| Formula | Symmetry | System | Theory | Remark | Result |
|---|---|---|---|---|---|
| amorphous In-Zn oxide (In:Zn = 5:1) | - | In atom (bonded to 6 O; 3.44 Å from the defect) at an O vacancy holding one H (charge +1; as H on metal; the missing O was bonded to 3 In and 1 Zn; nearest metals In at 2.1 Å, In at 2.2 Å, In at 2.6 Å, Zn at 3.3 Å and In at 3.4 Å) | HSE06 on r²SCAN geometries | such values missed their lab check, which had only other elements; a learned potential made the glass | quadrupole coupling C_Q of ¹¹⁵In 282 MHz |
| 4H-silicon carbide | P6_3mc, No. 186 | scandium substituting for silicon next to beryllium substituting for silicon, 4H polytype, charge 0, spin 1/2, on the quasi-cubic site of Si and the quasi-cubic site of Si, about C1 symmetry, nucleus: C with 1 C at 1.50 Å, 1 Be at 1.89 Å, 2 Si at 1.95 Å and 1 Sc at 2.40 Å, 1.5 Å from the atom with the most spin | PBEsol on HSE06 geometries | - | isotropic ¹³C hyperfine coupling a 17.1 MHz; axial ¹³C hyperfine coupling b (A∥ = a + 2b) 18.8 MHz; net spin on the atom (in its Voronoi cell) 0.197 electrons |
| the gas-phase ligand exchange TaH(CH3)2Cl2 + SiH4 → TaH2(CH3)Cl2 + SiH3CH3 | - | - | ωB97X-D3(BJ) | - | reaction entropy at 298 K and 1 bar 12.7 J/(mol K); zero-point contribution to the reaction enthalpy 4.8 kJ/mol |
| adsorbate-free Pd(111) surface | - | ordered monolayer of the phosphonic acid C18H39O3P (R-PO(OH)2 → RPO3H* + ½ H2, R = octadecyl), surface density 4.36 molecules per nm², 2 in each cell | r²SCAN+rVV10 on rev-vdW-DF2 geometries | this kind of calculation missed its lab check; r2SCAN+rVV10's magnetism here may be an artefact; such changes were mostly too negative; without spin, though the layer may be magnetic | change in work function on coating -1.44 eV |
| aluminium fluoride (AlF3) | - | recoiling Al atom, α-AlF3, 6 F neighbours, 176-atom supercell at 0 K, PKA direction [0.3 0.7 -1 0.59], 9° from the closest bond direction, impact parameter 0.3 Å with the F atom 1.8 Å ahead, single trajectory at E_PKA = 67.5 eV | RPBE on r²SCAN geometries | not checked against measurements | energy stored in the relaxed damage 5.60 eV |
| perovskite (CaTiO3)_8 containing 2 substitutional Pb at Ca positions | - | single SQS, zero stress, space group P42mc, pseudocubic axes a ≤ b ≤ c | PBEsol on r²SCAN+rVV10 geometries | not checked against measurements | mean Born effective charge of Pb along a 3.42 e; mean Born effective charge of Pb along b 3.42 e; mean Born effective charge of Pb along c 3.76 e; mean Born effective charge of Ca along a 2.58 e; mean Born effective charge of Ca along b 2.58 e; mean Born effective charge of Ca along c 2.57 e |
| otherwise H-passivated Si(001)-2×1 surface | - | reaction Al(CH3)3(g) → Al(CH3)2* + CH3* (dissociative adsorption) at neighbouring atoms of two dimers in one row (bare Si and bare Si), surface supercell of 2.36 nm² | r²SCAN+rVV10 | - | length of the new Al-Si bond in the product 2.46 Å; length of the new C-Si bond in the product 1.89 Å |
| aqueous conversion of [Fe(CH2N5)2(H2O)4] (octahedral, quintet, ligand bound by 2 ring N) to [Fe(CH2N5)(CH3N5)(OH)(H2O)3] (octahedral, quintet, ligand bound by 2 ring N, protonated at ring N) | - | balanced by liquid water; ligand, in any protonation state: 5-aminotetrazolate | ωB97M-V/SMD//B3LYP-D4 with no outer waters | not checked against measurements | standard Gibbs energy change at 25 °C 23.9 kJ/mol |
| Si3H8* + Cl* → SiH3SiH2SiH2* + HCl* step on Si-terminated WSi2(112) (tetragonal phase) at 8.0 nm⁻² Cl precoverage | - | A = 1.24 nm² | RPBE//rev-vdW-DF2 | the layer has a lower arrangement that the search missed; the barrier may be too high, as the path starts above the reactants' lowest state; the surface itself rearranges; the layer rearranges into a higher form than its reference, and a lower one may exist; may include a further rebuilding of the surface | energy of the transition state less that on the clean surface, both relative to the gas 2.36 eV |
| m-hafnia | - | hydrogen interstitial defect next to silicon substituting for hafnium, net magnetization 0 μB (q = +1), 1 μB (q = 0) | HSE06 hybrid DFT | one charge is never the lowest (negative U); such energies were too low in their lab check | vertical photoionization energy (electron release from charge 0) 4.12 eV |
| K on Ta's site in amorphous Ta4N | - | mean over sites | RPBE on r²SCAN geometries | not checked against measurements; a learned potential made the glass | substitution energy (against bulk K and bulk Ta) 5.32 eV |
| amorphous In-Ga mixed oxide with a molar In-to-Ga ratio of 1:1 | - | O atom (bonded to 1 In and 2 Ga; to 1 In and 3 Ga without the defect; 2.60 Å from the defect) at an O vacancy (charge +2; the missing O was bonded to 2 In and 2 Ga; nearest metals Ga at 2.0 Å, Ga at 2.1 Å, In at 2.4 Å, In at 2.5 Å and Ga at 3.2 Å) | r2SCAN meta-GGA | not checked against measurements; a learned potential made the glass; without the cell's charged background, about 0.2 eV higher per unit of positive charge; with the core hole its sign may differ | initial-state O 1s binding-energy shift (relative to its element's mean in the defect-free film) -0.02 eV; initial-state O 1s binding-energy shift (relative to the same atom without the defect) 0.42 eV |
| reaction (CH3)2NNH2* → N(CH3)2* + NH2* on Ru(0001) precovered with 1.3 dmpd per nm² | - | 1.59 nm² cell, dmpd: 2,4-dimethylpentadienyl | RPBE//rev-vdW-DF2 | the clean surface's cell may differ in width | energy of the transition state less that on the clean surface, both relative to the gas 0.48 eV |
| initially bare In0.5Ga0.5As(110), after adsorbing 4.1 Cl per nm² | - | 1.46 nm² cell | r²SCAN+rVV10 | a rebuilt layer, which a real surface needn't reach; from a provisional projection; the alloy is an ordered stand-in | mean Cl-In ICOHP (added Cl bonded to 1 Ga and 1 In) -3.46 eV; mean Cl-In bond order ICOBI (added Cl bonded to 1 Ga and 1 In) 0.50; mean Cl-Ga ICOHP (added Cl bonded to 1 Ga and 1 In) -4.40 eV; mean Cl-Ga bond order ICOBI (added Cl bonded to 1 Ga and 1 In) 0.59 |
| tungsten disulfide (WS2) | - | recoiling W atom, 2H, PKA with 6 S neighbours, 150 atoms, T = 0 K, r2SCAN+rVV10 lattice, direction [0.69 0.31 -1 -0.51], 31° from the closest bond vector, passing 1.2 Å from the S atom 2.1 Å ahead, one run with E_PKA = 17.2 eV | r²SCAN molecular dynamics | - | kinetic energy of the struck atom (at 10.66 fs) 14.44 eV; kinetic energy of the struck atom (at 13.55 fs) 12.96 eV; kinetic energy of the struck atom (at 19.87 fs) 9.65 eV; kinetic energy of the struck atom (at 28.96 fs) 6.59 eV; kinetic energy of the struck atom (at 43.37 fs) 5.10 eV; kinetic energy of the struck atom (at 62.43 fs) 4.38 eV |
| non-crystalline In–Ga–Zn oxide with [In]:[Ga]:[Zn] = 1:3:2 | - | O atom (bonded to 1 In, 1 Ga and 1 Zn; to 1 In and 2 Ga without the defect; 3.28 Å from the defect) at interstitial H (charge -1; as a hydroxyl; nearest metals Ga at 2.4 Å, Ga at 2.7 Å, Ga at 2.7 Å, Zn at 2.7 Å and Zn at 2.7 Å) | r2SCAN meta-GGA | not checked against measurements; a learned potential made the glass; metals trap two of the electrons, and in HSE06 such forms are almost never as stable as charge +1; includes a lasting rearrangement of the glass; without the cell's charged background, about 0.2 eV higher per unit of positive charge; with the core hole its sign may differ | initial-state O 1s binding-energy shift (relative to its element's mean in the defect-free film) -0.45 eV; initial-state O 1s binding-energy shift (relative to the same atom without the defect) -0.78 eV |